Computed values

Compound  System  Theory  Remark  Result
N-doped Cu Σ5 (310)[001] symmetric tilt grain boundary (fcc)  solute coverage of one atom per 0.81 nm²  RPBE  only its sign in r2SCAN was checked against measurements  Rice-Wang embrittlement energy per solute atom, signed negative for embrittlers and positive for cohesion enhancers, solute at its lowest-energy site on either fracture surface -0.54 eV
B at the Σ11 (332)[1-10] symmetric tilt grain boundary in bcc Mo  one solute atom per 0.93 nm²  r2SCAN  only its sign was checked against measurements  Rice-Wang embrittlement energy per solute atom, signed negative for embrittlers and positive for cohesion enhancers, solute at its lowest-energy site on either fracture surface 0.31 eV; ΔW_sep (solute at its lowest-energy fracture-surface site) 0.05 J/m^2